| Formula | Case | Theory | Remark | Electron collisional ionisation rate coefficient in a Maxwellian plasma with kT_e = 2 eV [m³/s] | Electron collisional ionisation rate coefficient in a Maxwellian plasma with kT_e = 3 eV [m³/s] | Electron collisional ionisation rate coefficient in a Maxwellian plasma with kT_e = 5 eV [m³/s] | Electron collisional ionisation rate coefficient in a Maxwellian plasma with kT_e = 10 eV [m³/s] |
|---|---|---|---|---|---|---|---|
| gaseous Ge(SH)4 | name: tetrakis(sulfanyl)germane | binary-encounter-Bethe (BEB) theory on Hartree-Fock orbitals with an ωB97M-V threshold | not checked against measurements | 5.8e-16 | 4.7e-15 | 2.9e-14 | 1.4e-13 |
| gaseous SeHI | name: hydridoiodoselenium | binary-encounter-Bethe (BEB) theory on Hartree-Fock orbitals with an ωB97M-V threshold | not checked against measurements | 5.6e-16 | 3.8e-15 | 2.1e-14 | 8.9e-14 |